## rhombohedral W2GaC in R-3m, no. 166, keeping the Nb2GaC lattice
DFT (r2SCAN) results
near-Fermi-level density of states (DOS, window half-width ≈ 0.2 eV): 0.894 states/eV per atom
average band velocity magnitude at EF: 4.013 10⁵ m/s
elastic tensor component C11: 184.4 GPa
elastic tensor component C12: 103.4 GPa
elastic tensor component C13: 107.5 GPa
elastic tensor component C33: 216.5 GPa

## tetragonal Nb2Ru in I4/mmm, no. 139
DFT (r2SCAN) results
near-Fermi-level density of states (DOS, window half-width ≈ 0.2 eV): 0.839 states/eV per atom
average band velocity magnitude at EF: 4.166 10⁵ m/s

## NaLaPb2O6 in P4/mmm
WC results
near-Fermi-level density of states (DOS, window half-width ≈ 0.2 eV): 0.208 states/eV per atom

## hexagonal Hf3Pd2Al3 in P-62m, no. 189, uniaxial ε_[1-100] = -3%, ε⊥ = 0
hybrid DFT (HSE06) results
near-Fermi-level density of states (DOS, window half-width ≈ 0.2 eV): 0.417 states/eV per atom
energy relative to the unstrained structure: 10.51 meV atom⁻¹
tension-positive uniaxial stress: -6.329 GPa

## tetragonal NiAuIn4 in P4/mmm, no. 123
DFT (LDA) results
near-Fermi-level density of states (DOS, window half-width ≈ 0.2 eV): 0.368 states/eV per atom

## AgCuPS4 in I-4
DFT (r2SCAN) results
near-Fermi-level density of states (DOS, window half-width ≈ 0.2 eV): 0.642 states/eV per atom

## orthorhombic La2Pt3Ag3 in Amm2, no. 38
DFT (PBEsol) results
near-Fermi-level density of states (DOS, window half-width ≈ 0.2 eV): 0.488 states/eV per atom

## WRe2S6 in P-6m2
rev-vdW-DF2 results
near-Fermi-level density of states (DOS, window half-width ≈ 0.2 eV): 0.719 states/eV per atom

## monoclinic Ag2S in C2/m, no. 12, keeping the In2S lattice
DFT (PBEsol) results
near-Fermi-level density of states (DOS, window half-width ≈ 0.2 eV): 0.167 states/eV per atom

## monoclinic Ta2GaCl6 in C2/m, no. 12, keeping the V2GaCl6 lattice
r2SCAN+rVV10 results
near-Fermi-level density of states (DOS, window half-width ≈ 0.2 eV): 0.073 states/eV per atom

## tetragonal ordered Sn0.75Ge0.25 in I-42d, no. 122
LAK results
near-Fermi-level density of states (DOS, window half-width ≈ 0.2 eV): 0.475 states/eV per atom

## rhombohedral Ag2Zn3Tl3 in R32, no. 155
r2SCAN+SOC results
near-Fermi-level density of states (DOS, window half-width ≈ 0.2 eV): 0.341 states/eV per atom

## HfZr3Pb2As2 in P3m1
optB88-vdW results
near-Fermi-level density of states (DOS, window half-width ≈ 0.2 eV): 0.742 states/eV per atom

## rhombohedral CrNbO3 in R-3c, no. 167
DFT (LDA) results
near-Fermi-level density of states (DOS, window half-width ≈ 0.2 eV): 0.719 states/eV per atom
degree of spin polarisation around EF: 50.93 %
max. atomic spin moment ms: 3.716 μ_B

## monoclinic Ni3CuSn3 in Cm, no. 8
HSE12s results
near-Fermi-level density of states (DOS, window half-width ≈ 0.2 eV): 0.328 states/eV per atom

## 3R-TaS2, (0001) biaxial strain, ε = +0.5%
rev-vdW-DF2 results
near-Fermi-level density of states (DOS, window half-width ≈ 0.2 eV): 0.793 states/eV per atom
average band velocity magnitude at EF: 2.567 10⁵ m/s
energy relative to the unstrained structure: 0.726 meV atom⁻¹
average in-plane normal stress (+ tensile, − compressive): 1.287 GPa

## Ni2In3 in P-3m1, +2.4% uniaxial strain along [0001], other dimensions held
DFT (r2SCAN) results
near-Fermi-level density of states (DOS, window half-width ≈ 0.2 eV): 0.312 states/eV per atom
tension-positive uniaxial stress: 4.650 GPa

## cubic WAu7 in Fm-3m, no. 225
DFT (LDA) results
near-Fermi-level density of states (DOS, window half-width ≈ 0.2 eV): 1.202 states/eV per atom

## Sr4Hg3Ga in Pmm2
HISS results
near-Fermi-level density of states (DOS, window half-width ≈ 0.2 eV): 0.640 states/eV per atom

## rhombohedral Li3In2 in R-3m, no. 166, (0001) biaxial strain, ε = +1%
DFT (r2SCAN) results
near-Fermi-level density of states (DOS, window half-width ≈ 0.2 eV): 0.204 states/eV per atom
energy relative to the unstrained structure: 0.808 meV atom⁻¹
average in-plane normal stress (+ tensile, − compressive): 1.049 GPa

## tetragonal NbV4Pd5 in P4/mmm, no. 123
BEEF-vdW results
near-Fermi-level density of states (DOS, window half-width ≈ 0.2 eV): 1.081 states/eV per atom

## trigonal MoSn2S5Se in P3m1, no. 156
rev-vdW-DF2 results
near-Fermi-level density of states (DOS, window half-width ≈ 0.2 eV): 0.175 states/eV per atom

## tetragonal Ti4CrCu3 in P4/mmm, no. 123
DFT (r2SCAN) results
near-Fermi-level density of states (DOS, window half-width ≈ 0.2 eV): 0.866 states/eV per atom
degree of spin polarisation around EF: -10.81 %
max. atomic spin moment ms: 1.244 μ_B

## tetragonal ordered CdS0.25Se0.5Te0.25 in P4/mmm, no. 123, at 4.5 gigapascals
WC results
near-Fermi-level density of states (DOS, window half-width ≈ 0.2 eV): 0.208 states/eV per atom